Simulation summary

When the (100) BiF$_3$ surface (space group Pnma, no. 62) (13.0 Å thick film) is calculated with DFT (r2SCAN), the ionization potential is 7.6 eV. When Au substituting for Te in TeO3 (space group R-3c) (25% Au) is calculated with vdW-DF-cx, the net spin moment of the cell is 1 μB and the largest spin moment on one atom is 0.109 μB. We ran DFT-PBEsol on a slab cut parallel to the (0001) plane of LaBr$_3$ (about 11 Å thick, with iodine in place of the outermost bromine) and found that its mean distance to the nearest neighbour is 3.052 Å, its height between the outermost atoms is 9.732 Å and its distance from a replaced site to the nearest atom of the rest of the film is 3.092 Å. When an aluminum-for-silicon substitution ($\mathrm{Al_{Si}}$) (site 4 of 4) in HfSi$_2$C$_3$ (space group P3m1, no. 156) (with 25% aluminum) is calculated with HSE12s, the calculated gap between filled and empty levels is 0.000 eV. We ran DFT (r2SCAN) on a neutral vacancy on the lutetium sublattice ($\mathrm{V_{Lu}}$) in Cu$_2$ScLuO$_2$Se$_2$ (space group P4mm, no. 99) (simulation box of 32 atoms) and found that its calculated widest gap near the Fermi level is 1.789 eV and its calculated gap between filled and empty levels is 0.000 eV. We ran MACE-MPA-0 (machine-learned potential) on Rh$_4$VTi$_3$ (space group I4/mmm, no. 139) and found that its bulk modulus is 188 GPa. We ran DFT (r2SCAN) on neutral interstitial fluorine ($\mathrm{F_{i}}$) in Zr$_2$Sr$_2$Sb$_2$OF$_2$ (space group I4/mmm, no. 139) (simulation box of 36 atoms) and found that its density of states within about 0.4 eV of the Fermi level is 0.263 states/eV per atom. When HgZn2Te3 (space group I-4m2) is calculated with DFT-PBEsol, the elastic Debye temperature is 187.1 K.